Calculations on the reaction AlBr2* + F* + SiBr4(g) → AlBr3* + SiFBr3(g) at a top Al atom (originally bonded to 3 F and 3 O) on fluorinated α-Al2O3(0001), with 10.2 F per nm² (in a rebuilt form of the surface, 1.37 nm² cell) with HSE06-D3(BJ)//r2SCAN+rVV10 (remark: not checked against measurements; a state may be metastable; the starting site has a lower form; the surface has many rebuilt forms, and lower ones may exist) yield a reaction energy ΔE for taking up the ligand of -0.18 eV.